First-principles data

## AuSnIrSe₃ (Cmcm)
r²SCAN results
remark: has imaginary modes; without LO-TO splitting
highest phonon wavenumber at q = 0 (without LO–TO splitting): 248 cm^-1

## Li₃CrF₆ (Pna2₁)
r²SCAN+U results
remark: without LO-TO splitting
highest phonon wavenumber at q = 0 (without LO–TO splitting): 641 cm^-1